{"compound": "Zr2NbSb", "space_group": "No. 40", "method": "DFT-PBEsol", "calculated band gap [eV]": 0.00}
{"compound": "Al4ZrGeS10", "space_group": "No. 38", "system": "under biaxial strain of +1% in the (100) plane, other dimensions fixed", "method": "DFT-PBEsol", "calculated band gap [eV]": 0.58}
{"compound": "Mn2Se3", "space_group": "R-3", "method": "vdW-DF-C09", "calculated band gap [eV]": 0.00}
{"compound": "wurtzite AlP", "space_group": "P63mc", "expt.": "AlP (F-43m): band gap = 2.45 eV (300 K)", "method": "DFT (LDA)", "calculated band gap [eV]": 1.79}
{"compound": "La2Li3AlSn4", "space_group": "P-4m2", "system": "on the lattice of La2Ag3AlSn4", "method": "hybrid DFT (HSE06)", "calculated band gap [eV]": 0.00}
{"compound": "Mn3ZnC2", "space_group": "No. 194", "system": "nonmagnetic calculation", "method": "AM05", "calculated band gap [eV]": 0.00}
{"compound": "AgCdHgBSe4", "space_group": "No. 82", "system": "uniaxial strain ∥ [100]: +2%", "method": "vdW-DF-cx", "remark": "doubtful: the gap is so narrow that the bands may be crossed or inverted", "calculated band gap [eV]": 0.09}
{"compound": "ZrSPo", "space_group": "No. 62", "system": "uniaxial strain ∥ [100]: +2%", "method": "HSEsol", "calculated band gap [eV]": 0.00}
{"compound": "YLuTa2N4O2", "space_group": "Fmm2", "method": "WC", "calculated band gap [eV]": 0.93}
{"compound": "Ag2CuAl3", "space_group": "No. 156", "method": "AM05", "calculated band gap [eV]": 0.00}
{"compound": "Ta2V3Rh", "space_group": "No. 166", "method": "WC", "calculated band gap [eV]": 0.00}
{"compound": "HgPb4SSe4", "space_group": "No. 160", "method": "M05-2X", "calculated band gap [eV]": 3.47}
{"compound": "CsBe4P3", "space_group": "No. 123", "method": "RS-DDH", "calculated band gap [eV]": 1.49}
{"compound": "Mn3N", "space_group": "No. 187", "method": "DFT (r2SCAN)", "calculated band gap [eV]": 0.00}
{"compound": "C28H22O2S4", "space_group": "No. 14", "system": "4 GPa", "method": "LMBJ", "calculated band gap [eV]": 1.15}
{"compound": "chalcopyrite ZnGeAs2", "system": "(100) plane strained biaxially by +2%", "expt.": "unstrained ZnGeAs2 (chalcopyrite, I-42d): band gap = 1.15 eV (at Γ)", "method": "HLE17", "remark": "doubtful: the gap is so narrow that the bands may be crossed or inverted", "calculated band gap [eV]": 0.13}